When Mg incorporated on the In sublattice next to H in an interstitial position (Mg<sub>In</sub>–H<sub>i</sub>) in zinc-blende InP (F-43m, no. 216) (charge 0, atom: P with 1 Mg at 2.45 Å and 3 In at 2.54 to 2.55 Å, 2.4 Å from the defect) is calculated with HSE06 ΔSCF on r²SCAN geometries (remark: such values missed their lab check, which had only other elements; one k-point can split like atoms by about 0.3 eV), the binding-energy shift of the P 2p photoemission peak from its position in the defect-free material is -0.31 eV.
When Ga on Ge's site next to P on Ge's site in diamond-cubic Ge (Fd-3m) (at the measured lattice, charge 0, atom: P with 3 Ge at 2.40 Å and 1 Ga at 2.41 Å, part of the defect) is calculated with PBEsol ΔSCF on r²SCAN geometries (remark: such values missed their lab check, which had only other elements; one k-point can split like atoms by about 0.3 eV; less sure, as charge may have moved towards the hole), the P 2p core-level binding energy shift relative to substitutional P on the Ge site in charge state +1 is -0.43 eV.
When P incorporated on the N sublattice next to Be in an interstitial position (P<sub>N</sub>–Be<sub>i</sub>) in wurtzite GaN (P6<sub>3</sub>mc, no. 186) (charge +2, atom: P with 4 Ga at 2.20 to 2.23 Å, part of the defect) is calculated with PBEsol ΔSCF on r²SCAN geometries (remark: such values missed their lab check, which had only other elements), the P 2p core-level binding energy shift relative to substitutional P on the Ga site in charge state +2 is -4.91 eV.
When Zn on Ga's site next to interstitial H in zinc-blende GaP (F-43m) (charge 0, atom: P with 1 H at 1.41 Å and 3 Ga at 2.36 Å, 1.4 Å from the defect) is calculated with HSE06 ΔSCF on r²SCAN geometries (remark: such values missed their lab check, which had only other elements; one k-point can split like atoms by about 0.3 eV), the binding-energy shift of the P 2p photoemission peak from its position in the defect-free material is 0.66 eV.